Calculated properties

Formula & Space group & Functional & Remark & E$_f$ [eV per atom] \\
\hline
Hf$_2$TiMnAl$_3$ & #183 & PBEsol & - & -0.28 \\
Sn$_3$GeSi$_6$ & #160 & PBEsol & - & 0.14 \\
TaNbSn & #107 & RPA@r2SCAN & - & -0.18 \\
TiZrCGe & #187 & r2SCAN+SOC & - & -0.89 \\
AgMg$_2$GaO$_4$ & #121 & PBEsol & - & -1.92 \\
Na$_2$BeS$_2$ & #72 & PBEsol & - & -1.12 \\
K$_2$CdHgSb$_2$ & #187 & PET-MAD-S 1.6 (machine-learned potential) & - & -0.50 \\
Hf$_2$N$_2$Se & #71 & LDA & doubtful: it includes the strain energy of another functional's geometry & -1.84 \\
NaSnAs & #186 & r2SCAN+rVV10 & - & -0.42 \\
MgGa$_2$SiO$_6$ & #87 & LDA & doubtful: it includes the strain energy of another functional's geometry & -2.24 \\
Pt$_5$Zn & #65 & SCAN+rVV10 & doubtful: it includes the strain energy of another functional's geometry & -0.28 \\
Ti5TaAl2C4 & P3m1 & MS-B86bl & - & -0.80 \\
RhNi$_2$Mg$_3$ & #123 & LDA & - & -0.25 \\
Li$_5$HF$_4$ & #166 & PBEsol & - & -2.45 \\
Ti$_6$SnPb & #38 & BEEF-vdW & - & -0.15 \\
Ba$_2$Ta$_2$O$_7$ & #74 & HSE06 & - & -3.08 \\